Within SevenNet-0 (machine-learned potential), NbYMg2O6 (space group R3) is found to have an elastic stiffness constant C44 of 65.86 GPa, a polycrystalline Poisson's ratio ν (Hill average) of 0.297, a longitudinal wave velocity of the polycrystalline aggregate of 7.041 km s⁻¹, a transverse wave speed cT in a polycrystalline solid of 3.784 km s⁻¹ and a θD from the mean sound velocity of 547.9 K. Within r2SCAN, AgCr4NiS8 (space group F-43m) (remark: doubtful) is found to have an elastic stiffness constant C44 of 41.60 GPa, a largest on-site spin moment of 2.809 μ_B, a polycrystalline Poisson's ratio ν (Hill average) of 0.330, a longitudinal wave velocity of the polycrystalline aggregate of 5.697 km s⁻¹, a transverse wave speed cT in a polycrystalline solid of 2.869 km s⁻¹ and a θD from the mean sound velocity of 366.9 K. Within PET-MAD-S 1.6 (machine-learned potential), GaCdAsS (space group R3m) is found to have an elastic stiffness constant C44 of 25.94 GPa, a polycrystalline Poisson's ratio ν (Hill average) of 0.293, a longitudinal wave velocity of the polycrystalline aggregate of 4.463 km s⁻¹, a transverse wave speed cT in a polycrystalline solid of 2.414 km s⁻¹ and a θD from the mean sound velocity of 278.1 K. Within PET-OMat-S (machine-learned potential), Mg4N2ClI (space group R-3m) is found to have an elastic stiffness constant C44 of 22.87 GPa, a polycrystalline Poisson's ratio ν (Hill average) of 0.258, a longitudinal wave velocity of the polycrystalline aggregate of 5.978 km s⁻¹, a transverse wave speed cT in a polycrystalline solid of 3.413 km s⁻¹ and a θD from the mean sound velocity of 447.4 K. SnCu4As10 (space group R3m) was studied in PBEsol, where its elastic stiffness constant C44 equals 27.28 GPa, its polycrystalline Poisson's ratio ν (Hill average) equals 0.141, its longitudinal wave velocity of the polycrystalline aggregate equals 3.475 km s⁻¹, its transverse wave speed cT in a polycrystalline solid equals 2.246 km s⁻¹ and its θD from the mean sound velocity equals 265.3 K. Within PET-OMAD-S (machine-learned potential), La3GeTe2 (space group P-3m1) is found to have an elastic stiffness constant C44 of 44.72 GPa, a polycrystalline Poisson's ratio ν (Hill average) of 0.315, a longitudinal wave velocity of the polycrystalline aggregate of 3.614 km s⁻¹, a transverse wave speed cT in a polycrystalline solid of 1.877 km s⁻¹ and a θD from the mean sound velocity of 196.9 K. Within PET-OMat-S (machine-learned potential), CdAgLaAs2 (space group P3m1) is found to have an elastic stiffness constant C44 of 16.15 GPa, a polycrystalline Poisson's ratio ν (Hill average) of 0.314, a longitudinal wave velocity of the polycrystalline aggregate of 3.755 km s⁻¹, a transverse wave speed cT in a polycrystalline solid of 1.955 km s⁻¹ and a θD from the mean sound velocity of 223.6 K. AgCuZrMg (space group F-43m) was studied in PBEsol, where its elastic stiffness constant C44 equals 60.53 GPa, its isotropically averaged Drude plasma energy equals 4.116 eV, its ⟨ρλ⟩ (orientational average) equals 15.46 10⁻¹⁶ Ω m², its polycrystalline Poisson's ratio ν (Hill average) equals 0.326, its longitudinal wave velocity of the polycrystalline aggregate equals 4.851 km s⁻¹ and its transverse wave speed cT in a polycrystalline solid equals 2.466 km s⁻¹.